DFT results

Compound; Symmetry; System; Theory; Remark; Result; measured
In4AsPBi2; I-4; +1.5% biaxial strain in the (001) plane; r2SCAN; -; lowest q = 0 optical phonon frequency ν_opt (minus sign if imaginary) 36.12 cm-1; -
titanium nitride Ti3N2; #167; at the lattice parameters of Zr3N2; PBEsol; -; calculated bandgap 0.0 eV; -
magnesium platinum oxide MgPtO3; #63; -; MVS; doubtful; conduction-band effective mass 1.20 mₑ; -
B1 La1 N2; #166; -; PBEsol; -; ΔHf -1.3 eV atom⁻¹; -
strontium gallium selenide Sr3Ga2Se6; #139; -; HISS; -; mean atomic volume 27 Å3/atom; -
Cr2 P1 Si1 Y1; #107; -; PBEsol; not the ground state; ΔHf -0.7 eV atom⁻¹; -
beryllium lead sulfide BePb3S4; #12; -; DD-r2SCANH; -; calculated direct gap Eg,dir 2.356 eV; -
CaAu2Te2; P-3m1; -; optB88-vdW; doubtful: it includes the strain energy of another functional's geometry; ΔHf -0.5 eV atom⁻¹; -
Mn5Cu; Cmmm; -; r2SCAN; doubtful: the cell isn't fully relaxed; mean atomic volume 13 Å3/atom; -
InAl5P4As2; P3m1; -; SCAN; -; calculated bandgap 0.9 eV; -
zirconium titanium molybdenum nitride ZrTiMo2N4; #47; -; optB88-vdW; -; electronic DOS in a window of about ±0.2 eV centered on the Fermi energy 0.609 states/eV per atom; -
magnesium tin sulfide Mg4SnS5; #71; -; PET-OMAD-S (machine-learned potential); -; mean atomic volume 19 Å3/atom; -
Al3 As1 Sb2; #186; -; PBEsol; -; "lowest q = 0 optical phonon frequency ν_opt (minus sign if imaginary) 32.61 cm-1; isotropic average of the lattice thermal conductivity tensor at 300 K 22.98 W/m·K; in-plane (⊥ c) lattice thermal conductivity at 300 K 25.99 W/m·K; κL along the c axis at 300 K 16.97 W/m·K; isotropic average of the lattice thermal conductivity tensor at 300 K in the absence of isotopic disorder 23.28 W/m·K"; -
Ti-Ni-Au compound Ti2NiAu; #99; ε_biax = -2.4% in the (100) plane; MACE-MPA-0 (machine-learned potential); -; "E_strained − E_unstrained 8.972 meV atom⁻¹; average in-plane stress (tensile positive) -3.853 GPa"; -
Fe-Co-Ni compound FeCoNi2; #123; -; LDA; without LO-TO splitting; highest-frequency Γ mode without LO–TO splitting 297 cm-1; -
F6 Ga1 Sb1; #148; -; r2SCAN; without LO-TO splitting; highest-frequency Γ mode without LO–TO splitting 577 cm-1; -
B3 P1 Sb2; #156; -; LDA; -; calculated bandgap 0.5 eV; -
Ba-Cu-Ga compound BaCuGa; #187; at the lattice parameters of BaPdGa; rSCAN; -; "electronic DOS in a window of about ±0.2 eV centered on the Fermi energy 1.039 states/eV per atom; mean Fermi speed 3.470 10⁵ m/s"; -
Mn-Fe-Ni compound MnFe2Ni; #139; -; r2SCAN; doubtful: it relaxed to a cell whose proportions differ from the given one's by over 8%; lowest q = 0 optical phonon frequency ν_opt (minus sign if imaginary) 174.5 cm-1; -
Mg1 O3 Si1; #72; -; r2SCAN; -; "density ρ 2.390 g/cm³; avg. NN distance rNN 1.682 angstrom; unit cell dimension a 9.487 angstrom; b-axis lattice constant 10.76 angstrom; unit-cell edge length c 5.467 angstrom; mean Mg-site bond distance (CN = 4) 1.934 angstrom"; Mg1 O3 Si1 (phase not stated): density 3.19 g/cm³ (monoclinic)
strontium silver copper selenide Sr2AgCuSe4; #12; -; r2SCAN; -; mean atomic volume 27 Å3/atom; -
Al5 As6 In2 P1; #160; -; LDA; -; hole conductivity effective mass (directional harmonic mean) 0.241 mₑ; -
Al1 As2 In2 P1; #8; -; rev-vdW-DF2; -; mean atomic volume 26 Å3/atom; -
Sb2 Te5; #43; -; rev-vdW-DF2; -; calculated direct gap Eg,dir 0.812 eV; -
Br1 F1 I1 Sc1; #160; -; SevenNet-l3i5+D3(BJ) (machine-learned potential); -; mean atomic volume 23 Å3/atom; -
As1 Ga1 In2 Sb2; #115; at 8 GPa; r2SCAN+SOC; -; calculated bandgap 0.3 eV; -
yttrium zirconium titanium nitride Y3ZrTi2N6; #12; -; PET-OMAD-S (machine-learned potential); -; "aggregate shear-wave velocity VS 4.838 km/s; ΘD (elastic) 697.9 K"; -
Ta-V-Mn-Ga compound TaVMn4Ga2; #139; -; PBEsol; doubtful; "electronic DOS in a window of about ±0.2 eV centered on the Fermi energy 0.602 states/eV per atom; spin polarization around the Fermi energy -65.56 %; largest local spin magnetic moment μ_spin 1.367 μB"; -
Ba-Ca-La compound BaCa2La; #123; -; PBEsol; -; "single-crystal elastic constant C13 15.10 GPa; single-crystal elastic constant C33 20.41 GPa; single-crystal elastic constant C44 18.43 GPa; VRH Poisson's ratio 0.255; vL (polycrystal) 3.001 km/s; aggregate shear-wave velocity VS 1.720 km/s"; -
stannite-type Cu2ZnGeS4; -; -; PBEsol; -; mean atomic volume 18 Å3/atom; -
K4 P2 Pt1 S8; #2; -; GW (G₀W₀@r2SCAN); -; calculated direct gap Eg,dir 4.022 eV; -
Pt4S2Se5Te; P3m1; -; rVV10; -; "electronic DOS in a window of about ±0.4 eV centered on the Fermi energy 0.310 states/eV per atom; Hill-averaged shear modulus GH 29.65 GPa; E_Hill 74.93 GPa; single-crystal elastic constant C11 156.0 GPa; single-crystal elastic constant C12 52.87 GPa; single-crystal elastic constant C13 34.60 GPa"; -